Simulation summary

LaYAc2O6 (P21/c)
functional: r²SCAN
E_f: -3.65 eV/atom

spinel CdIn2O4 (Fd-3m)
functional: r²SCAN+rVV10
E_f: -1.75 eV/atom

BaPtSn3 (I4mm)
functional: r²SCAN
E_f: -0.73 eV/atom

cadmium metaarsenate (CdAs2O6) (P-31m)
functional: r²SCAN+rVV10
E_f: -1.47 eV/atom

KCuO (I4/mmm)
functional: r²SCAN+rVV10
E_f: -1.10 eV/atom

YThV2Si2 (P4mm)
functional: r²SCAN
E_f: -0.56 eV/atom

CrMoO6 (C2)
functional: r²SCAN+rVV10
E_f: -1.81 eV/atom

K4Na6Ba2O7 (P-3m1)
functional: r²SCAN
E_f: -1.56 eV/atom

ordered NaI0.2Cl0.8 (I4/m)
functional: r²SCAN
E_f: -1.94 eV/atom

cadmium orthogermanate (Cd2GeO4) (Cmcm)
functional: r²SCAN+rVV10
E_f: -1.58 eV/atom

Hf2WB6 (R-3m)
functional: r²SCAN
E_f: -0.75 eV/atom

Sr3P6O6N8 (P-3)
functional: r²SCAN
E_f: -1.78 eV/atom

TlGeI3 (Pnma)
functional: r²SCAN+rVV10
E_f: -0.48 eV/atom

Pd2In2O7 (Fd-3m)
functional: r²SCAN+rVV10
E_f: -1.25 eV/atom

Rb2GeCl6 (Fm-3m)
functional: vdW-DF-cx
E_f: -1.58 eV/atom

CaNi2Ga (Fm-3m)
functional: r²SCAN
E_f: -0.08 eV/atom

ScIrAs (P-62m)
functional: GGA-PBE
E_f: -0.96 eV/atom

Rb4HfO4 (P-421c)
functional: r²SCAN
E_f: -2.19 eV/atom

MgPd2Ga2Sn (R3m)
functional: r²SCAN
E_f: -0.45 eV/atom

La3SbS3 (P213)
functional: r²SCAN+rVV10
E_f: -2.19 eV/atom

CaMg2F6 (P-31m)
functional: r²SCAN
E_f: -3.97 eV/atom

KCu5S3 (Aem2)
functional: r²SCAN
E_f: -0.41 eV/atom

SrBiO2I (Cmmm)
functional: r²SCAN
E_f: -2.01 eV/atom

βII-trilithium vanadate
functional: r²SCAN
E_f: -2.56 eV/atom

Ba2ScGaO5 (Imma)
functional: GGA-PBEsol
E_f: -2.85 eV/atom

rutile nickel(IV) oxide
functional: r²SCAN
E_f: -0.76 eV/atom

Sr4Zn2SiSb3 (Cm)
functional: GGA-PBEsol
E_f: -0.68 eV/atom

calcite LuBO3 (R-3c)
functional: r²SCAN+rVV10
E_f: -3.37 eV/atom

ThPt5 (P6/mmm)
functional: r²SCAN+rVV10
E_f: -0.84 eV/atom

BaTh2Au2 (I4/mmm)
functional: r²SCAN
E_f: -0.60 eV/atom

Tl2Ge2SiO5 (C2)
functional: HSE
E_f: -1.52 eV/atom

HfCo2SiC (Cmcm)
functional: r²SCAN
E_f: -0.50 eV/atom